With DFT (LDA), we obtain for famatinite Cu3S4Sb (I-42m, #121) (-1.6% uniaxial strain along [110]) a theoretical band gap of 0.00 eV. Experimentally, unstrained Cu3S4Sb (famatinite, I-42m) has a band gap of 0.74 eV (298 K).
With DFT (PBEsol), we obtain for cesium potassium chromium telluride (CsK2Cr3Te6) (C2/m, #12) (spins alternating (001) planes) a theoretical band gap of 0.61 eV.
Calculations on iron indium tin antimonide (Fe6In2SnSb) (P-6m2, #187) (on the lattice of Pd6In2SnSb) with GAM yield a theoretical band gap of 0.00 eV.
With DFT (PBEsol), we obtain for Ce4IrS2Se (P2/m, #10) (on the lattice of La4IrSeS2) a theoretical band gap of 0.00 eV.
With rMS-RPBEl, we obtain for ruthenium hydride (RuH3) (Pm-3m, #221) a theoretical band gap of 0.00 eV.
Calculations on SeSn2Te (Pmn2_1, #31) with r²SCANh yield a theoretical band gap of 0.96 eV.
Calculations on Se6SnTe2Zr3 (P3m1, #156) (at 4.5 GPa) with mBEEF yield a theoretical band gap of 0.00 eV.
Calculations on GeInS3 (C2/m, #12) (at 0.5 GPa) with evGW0@r²SCAN yield a theoretical band gap of 1.98 eV.
With HISS, we obtain for Cr2VNb2N5 (P1) (Cm order) a theoretical band gap of 0.00 eV.
Calculations on GeTe2 (P21/c) with r²SCAN+D3(BJ) yield a theoretical band gap of 0.20 eV. Experimentally, GeTe2 (phase not stated) has an optical gap of 0.84 eV (film, annealed at 80 °C, partly crystallised, Tauc plot).
Calculations on InGa3PSb3 (Amm2) (-3% biaxial strain in the (100) plane) with hybrid DFT (HSE06) yield a theoretical band gap of 0.50 eV.
Calculations on C20H10N4O2 (P-1) with HSE06+D3(BJ) yield a theoretical band gap of 1.85 eV.
Calculations on As2S2Sb4Se (P1, #1) (Cm order) with DFT (PBEsol) yield a theoretical band gap of 0.00 eV.
Calculations on tantalum palladium telluride (TaPdTe4) (Cm, #8) (+0.5% biaxial strain in the (100) plane) with DFT (LDA) yield a theoretical band gap of 0.00 eV.
With Hartree-Fock, we obtain for Sr3Ga2As4 (C2/c) a theoretical band gap of 6.58 eV.
Calculations on SrTa2O6 (P-31m) (+1.2% biaxial strain in the (10-10) plane) with DFT (PBEsol) yield a theoretical band gap of 4.32 eV. In the lab, unstrained SrTa2O6 (orthorhombic, Pnma) shows a band gap of 4.4 eV.
With EV93, we obtain for Ba2Na2O2S4U (P-1, #2) (+1.5% biaxial strain in the (001) plane) a theoretical band gap of 1.40 eV.
With DFT (LDA), we obtain for Sr2VO3 (C2/m) a theoretical band gap of 0.53 eV.
With revPBE0, we obtain for Hg3S6Te2Zn5 (P3m1, #156) (-1% uniaxial strain along [0001]) a theoretical band gap of 1.36 eV.
With WC, we obtain for Zr2MnCu intermetallic (P4/mmm, #123) (P4/mmm order with 33% unlike pairs) a theoretical band gap of 0.00 eV.
Calculations on C4H8N2O4 (C2/m) with DD-RSH-CAM yield a theoretical band gap of 7.12 eV.
Calculations on C2Lu2N4O (C2/c, #15) with HSE12 yield a theoretical band gap of 5.34 eV.
With M06-SX, we obtain for scandium indium sulfide (ScInS2) (R3m, #160) a theoretical band gap of 1.09 eV.
With DFT (PBEsol), we obtain for hafnium zirconium selenide (Hf5ZrSe8) (P1, #1) (-1% uniaxial strain along [001]) a theoretical band gap of 0.00 eV.
With PBEsol+DMFT, we obtain for CoRh6Ag intermetallic (P4/mmm, #123) (remark: not the ground state) a theoretical band gap of 0.00 eV.
Calculations on Zn2SiO4-V (Imma) (-1.5% biaxial strain in the (001) plane) with HLE16 yield a theoretical band gap of 3.85 eV. In the lab, unstrained Zn2SiO4 (willemite, R-3) shows a band gap of 5.4 eV.
Calculations on C8H32N4O16P4 (I-4, #82) (at 2 GPa) with HSE06+D3(BJ) yield a theoretical band gap of 7.61 eV.
Calculations on neptunium rhodium germanide (NpRh2Ge2) (I4/mmm, #139) (+1% biaxial strain in the (110) plane) with hybrid DFT (HSE06) yield a theoretical band gap of 0.00 eV.
With hybrid DFT (HSE06), we obtain for SrCa3Ge4O12 (Pm) a theoretical band gap of 3.50 eV.
With r²SCAN+rVV10, we obtain for As2GeTe4 (R-3m, #166) (+1% biaxial strain in the (0001) plane, other dimensions held) a theoretical band gap of 0.25 eV.
Calculations on zirconium tin oxide (ZrSn3O8) (Cm, #8) with hybrid DFT (HSE06) yield a theoretical band gap of 3.72 eV.
Calculations on FeRu7 intermetallic (Fm-3m, #225) with rSCAN yield a theoretical band gap of 0.00 eV.